DFT results

HSE06 run on chalcopyrite CdSnP2 finished: calculated min. direct gap = 1.14 eV, calculated SOC-corrected band gap = 1.13 eV [experiment: band gap = 1.2 eV, band gap = 1.15 eV (chalcopyrite)]